Simulation summary

## MnCo3 [No. 221], on the lattice of IrCo3
DFT (PBE) results
remark: without LO-TO splitting
highest phonon wavenumber at q = 0 (without LO–TO splitting): 270 cm^-1

## TaTi2C2Si [No. 187]
SevenNet-0 (machine-learned potential) results
remark: without LO-TO splitting
highest phonon wavenumber at q = 0 (without LO–TO splitting): 649 cm^-1